[DFT-PBE] CsCaScTe₃ [Cmcm, no. 63]: magnetic moment per atom = 0.0 μ_B/atom